compound & symmetry & case & measured & theory & remark & E_f [eV per atom] \\
\hline
Zr₂Sn₂S₅Se₃ & - & two-dimensional (2D) nanosheet & - & PBEsol & - & -0.9 \\
ZrTiNb₂N₄ & No. 12 & - & - & PBE & - & -1.4 \\
AlGa₃Sb₄ & No. 215 & - & - & PET-OMAD-S (machine-learned potential) & - & -0.1 \\
Cd₃HgSTe₃ & No. 160 & - & - & PBEsol & - & -0.3 \\
Tl3AsSe2S & Cm & - & - & MACE-MPA-0 (machine-learned potential) & - & -0.3 \\
PtNiGeSi & Pmn21 & - & - & PBE & - & -0.5 \\
SrCoO₂ & No. 152 & - & - & LDA & - & -1.9 \\
Al8AsP3Bi4 & R3m & - & - & PBE & - & -0.1 \\
IrPtGe₂ & No. 31 & - & - & PBEsol & - & -0.4 \\
Sr₃ZrTi₂O₉ & No. 65 & - & - & LDA & - & -3.6 \\
Ge2SeS & - & sheet & - & MACE-MPA-0 (machine-learned potential) & - & -0.2 \\
In₅GaSe₆ & - & two-dimensional (2D) nanosheet & - & PBE+rVV10L & doubtful: it includes the strain energy of another functional's geometry & -0.4 \\
sodium selenate & No. 70 & - & formation enthalpy = -1101 kJ/mol (rhombic, 298 K) & MACE-MPA-0 (machine-learned potential) & - & -1.5 \\
Ca₁₂N₄As₃P & No. 6 & - & - & PBEsol & - & -1.2 \\
CrAsBr & No. 156 & two-dimensional (2D) nanosheet, number of layers: 1 & - & rev-vdW-DF2 & - & -0.1 \\
Zn₆P₃ICl₂ & - & two-dimensional (2D) nanosheet & - & PBE & doubtful: it includes the strain energy of another functional's geometry & -0.4 \\
zinc-blende SiSn & - & - & - & LDA & - & 0.1 \\
Sn₂S₃Se & No. 12 & two-dimensional (2D) nanosheet, number of layers: 1 & - & PBE+D3(BJ) & - & -0.4 \\
W3Ta3B2P2 & Amm2 & - & - & PET-OMAD-S (machine-learned potential) & - & -0.5 \\
rubidium tetrafluoroborate & No. 63 & - & RbBF4 (Pnma): formation enthalpy = -1880 kJ/mol & PET-MAD-S 1.6+D3(BJ) (machine-learned potential) & - & -3.3 \\
V₃MoCo₄Si₄ & No. 215 & - & - & AM05 & doubtful: it includes the strain energy of another functional's geometry & -0.5 \\
brucite MgH2O2 & P-3m1 & - & formation enthalpy = -924.2 kJ/mol (298 K, crystalline) & PBE+D3 & - & -1.9 \\
La2LiAg3 & R-3m & - & - & PET-OMAD-S (machine-learned potential) & - & -0.2 \\
CoAuSi₂ & No. 31 & - & - & PBEsol & - & -0.2 \\